Computed values

Compound & Space group & System & Functional & Remark & Calculated minimum vertical band gap [eV] \\
\hline
AlIn2NAs2(100) surface & I-4m2 & t_film = 5.9 Å & DFT-HSE06 & - & 0.596 \\
InCsBr3(010) surface & P-1 & t_film = 15.0 Å & DFT-HSE06 & - & 3.763 \\
ordered In0.8Ga0.2P0.8As0.2 & I-4m2 & - & PBEsol+D3 & - & 0.549 \\
In2Sb4Se4Te5 & Cm & 2D form, number of layers: 1 & MGGAC & - & 1.055 \\
SnTe2(110) surface & Pa-3 & t_film = 7.9 Å & DFT-HSE06 & doubtful: the cells may differ in a second way, such as a distortion that only some of them made, so their differences needn't come from the stated change & 0.604 \\
ordered PbSe0.75Te0.25(110) surface & P4/mmm & t_film = 12.4 Å & DFT-HSE06 & - & 1.403 \\
Na3Sr3Sb2Bi & - & film, in (10-10) orientation,, thickness t ≈ 14 Å (ordered-cell indices) & HISS & - & 1.011 \\
NiSrO3(10-10) surface & P6_3mc & t_film = 4.6 Å & LDA+U & - & 1.895 \\